First-principles data

According to vdW-DF3-opt2, Reuss's bound, as under hydrostatic pressure, 2H-molybdenum(IV) selenide in P6_3/mmc, no. 194 has a bulk elastic modulus of 41 GPa. In the lab, it shows a bulk modulus of 45.7 GPa.